Calculated properties

Task: estimate the B3LYP-D4/C-PCM result for the second intermediate in the aqueous cleavage of the Si-N bond of Si(CH3)(OH)2-NHSiH3 (a cluster model of SiCN) by F⁻ (3 further explicit waters, etchant at 1 mol/L, associative path; at this point: adduct).
Answer: Si–N_LG distance (LG: leaving group) 2.097 Å, internuclear separation R(Si–F) of the new bond 1.727 Å and ∠(new ligand–central atom–leaving group) 173 deg

Task: estimate the B3LYP-D4/C-PCM result for the eighth intermediate in the aqueous cleavage of the Si-N bond of Si(NH2)2(OH)-N(SiH3)2 (a cluster model of silicon nitride) by water (helped by H3PO4) (3 further explicit waters, etchant at 1 mol/L, associative path; at this point: adduct).
Answer: Si–N_LG distance (LG: leaving group) 2.016 Å

Task: estimate the B3LYP-D4/C-PCM result for the intermediate in the aqueous cleavage of the Si-N bond of Si(NH2)(OH)2-N(SiH3)2 (a cluster model of silicon nitride) by F⁻ (3 further explicit waters, etchant at 1 mol/L, associative path; at this point: adduct).
Answer: Si–N_LG distance (LG: leaving group) 1.771 Å, internuclear separation R(Si–F) of the new bond 1.771 Å and ∠(new ligand–central atom–leaving group) 90 deg

Task: estimate the B3LYP-D4/C-PCM result for the fourth intermediate in the aqueous cleavage of the Si-N bond of Si(NH2)2F-NHSiH3 (a cluster model of silicon nitride) by water (helped by H3PO4) (3 further explicit waters, etchant at 1 mol/L, associative path; at this point: adduct).
Answer: Si–N_LG distance (LG: leaving group) 1.828 Å

Q: What does B3LYP-D4/C-PCM give for the sixth transition state in the aqueous cleavage of the Si-N bond of SiF3-NHSiH3 (a cluster model of silicon nitride) by water (helped by F⁻) (3 further explicit waters, etchant at 1 mol/L, associative path; at this point: Si-N breaks and H transfer)?
A: The Si–N_LG distance (LG: leaving group) is 2.887 Å and the magnitude of the imaginary wavenumber is 83 1/cm.

Task: estimate the B3LYP-D4/C-PCM result for the third activated complex formed as water breaks the Si–N bond of Si(NH2)2(OH)-NH2 (a cluster mimicking silicon nitride) with the help of H3PO4 in an aqueous medium (3 further explicit waters, etchant at 1 mol/L, associative path; at this point: Si-N breaks).
Answer: Si–N_LG distance (LG: leaving group) 2.588 Å and magnitude of the imaginary wavenumber 105 1/cm

Q: What does B3LYP-D4/C-PCM give for the first activated complex in the rupture of the Si–N bond of SiF3–N(SiH3)2 (a cluster mimicking silicon nitride) by H2PO4⁻ in aqueous medium (3 further explicit waters, etchant at 1 mol/L, associative path; at this point: Si-O forms)?
A: The Si–N_LG distance (LG: leaving group) is 1.692 Å, the magnitude of the imaginary wavenumber is 80 1/cm, the bond-forming Si–O distance is 2.286 Å and the bond angle between the attacking and departing groups is 85 deg.

Q: What does B3LYP-D4/C-PCM give for the first intermediate in the aqueous cleavage of the Si-N bond of Si(NH2)3-NHSiH3 (a cluster model of silicon nitride) by water (helped by acetic acid) (3 further explicit waters, etchant at 1 mol/L, associative path; at this point: adduct)?
A: The Si–N_LG distance (LG: leaving group) is 1.753 Å, the internuclear separation R(Si–O) of the new bond is 1.864 Å and the ∠(new ligand–central atom–leaving group) is 89 deg.